Computed values

r2SCAN+U+rVV10 gives triclinic CsFe₂PdBr₈ [P1] an effective density of states for holes at T = 300 K of 2.6e+20 per cm³, an energy separation to the next valence band of the same spin of 0.17 eV and an energy offset to the valence-band maximum of the other spin channel of 0.50 eV.
DFT (r2SCAN) gives monoclinic ZnTi₅N₆ [C2/m] a real part of the relative permittivity at 633 nm of -2.6 and an absorptive part ε_2 of the complex permittivity for 633 nm light of 3.2.